Computed values

perovskite BaTiO<sub>3</sub>/BaZrO<sub>3</sub> (110) superlattice, 1/1 cation monolayers per period, no external stress, P4mm phase, a ≤ b in pseudocubic notation; DFT-LDA (remark: not checked against measurements; the cell is polar, so this may be a frozen ferroelectric's response); ionic dipole moment per unit volume from formal charges: 16.6 μC/cm²
rutile-phase TiO<sub>2</sub> containing 2 Y in place of Ti and 1 vacant O site per 8 formula units, film orientation: (101), in-plane lattice: clamped to MoO<sub>2</sub>, space group: P1, configuration: lowest in energy found, axes: ideal rutile cell; GGA-PBEsol (remark: not checked against measurements; the film keeps a shear from its dopants' order; undoped rutile TiO2 comes out much too soft; includes local shifts around the defects); ionic dipole moment per unit volume from formal charges: 10.1 μC/cm²
PbTiO<sub>3</sub> (perovskite), (111) thin film under 0% biaxial strain, SG Cm, pseudocubic a ≤ b ≤ c; DFT-LDA (remark: not checked against measurements; the cell is polar, so this may be a frozen ferroelectric's response); ionic dipole moment per unit volume from formal charges: 44.6 μC/cm²
K/Ta co-substituted Sr<sub>5</sub>Ti<sub>4</sub>O<sub>13</sub> (Ruddlesden-Popper phase, 2 K replacing Sr and 2 Ta replacing Ti in 2 f.u.), lowest-energy arrangement found, stress-free, space group C2, axes of the ideal Ruddlesden-Popper cell with a ≤ b; DFT-LDA (remark: not checked against measurements; the cell is polar, so this may be a frozen ferroelectric's response; includes local shifts around the defects); ionic dipole moment per unit volume from formal charges: 3.0 μC/cm²
perovskite BaTiO3 with 2 Ca for Ba and 2 Hf for Ti in 8 formula units, one quasi-random cell, stress-free, space group Cm, pseudocubic axes a ≤ b ≤ c; r²SCAN+rVV10 (remark: not checked against measurements; the cell is polar, so this may be a frozen ferroelectric's response; includes local shifts around the defects); ionic dipole moment per unit volume from formal charges: 28.7 μC/cm²
perovskite BaTiO3 with 1 Bi for Ba and 1 Na for Ba in 8 formula units, lowest arrangement found, stress-free, space group Cm, pseudocubic axes a ≤ b ≤ c; r²SCAN+rVV10 (remark: not checked against measurements; functionals give different space groups; the cell is polar, so this may be a frozen ferroelectric's response; includes local shifts around the defects); ionic dipole moment per unit volume from formal charges: 36.0 μC/cm²
PbTiO<sub>3</sub> (perovskite, 8 f.u. cell, 2 Zr in place of Ti), stress-free crystal modeled by one SQS with P4mm symmetry, pseudocubic lattice constants a ≤ b ≤ c; GGA-PBEsol (remark: not checked against measurements; functionals give different forms of the perovskite cell; the cell is polar, so this may be a frozen ferroelectric's response; includes local shifts around the defects); ionic dipole moment per unit volume from formal charges: 62.5 μC/cm²
8-formula-unit perovskite SrZrO<sub>3</sub> cell containing 1 Bi and 1 Na in place of Sr atoms, lowest-energy configuration found, zero stress, space group P1, pseudocubic axes with a ≤ b ≤ c; GGA-PBEsol (remark: not checked against measurements; functionals give different space groups; the cell is polar, so this may be a frozen ferroelectric's response; includes local shifts around the defects); ionic dipole moment per unit volume from formal charges: 8.4 μC/cm²
perovskite BaZrO<sub>3</sub> with 2 Sc substituting for Zr and 1 O vacancy per 8 formula units, most favorable arrangement found, cell and ions relaxed, space group P4/mmm, referred to pseudo-cubic axes a ≤ b ≤ c; r²SCAN+rVV10 (remark: not checked against measurements; functionals disagree on whether it's polar; its symmetry isn't settled; includes local shifts around the defects); ionic dipole moment per unit volume from formal charges: 0.0 μC/cm²
W-substituted TiO<sub>2</sub> (rutile phase, 2 W replacing Ti, 1 Ti vacancy, 16 f.u. cell), lowest arrangement found, stress-free, space group Fmmm, the ideal rutile cell's axes a ≤ b; DFT-LDA (remark: not checked against measurements; functionals disagree on whether it's polar; undoped rutile TiO2 comes out much too soft; includes local shifts around the defects); ionic dipole moment per unit volume from formal charges: 0.0 μC/cm²
perovskite SrTiO3 with 1 Ca for Sr and 1 Zr for Ti in 8 formula units, one quasi-random cell, stress-free, space group P1, pseudocubic axes a ≤ b ≤ c; DFT-LDA (remark: not checked against measurements; the perovskite cell's tilts and polarity may come from its cation order; the cell is polar, so this may be a frozen ferroelectric's response; omits the quantum motion that keeps real SrTiO3 non-polar; includes local shifts around the defects); ionic dipole moment per unit volume from formal charges: 13.4 μC/cm²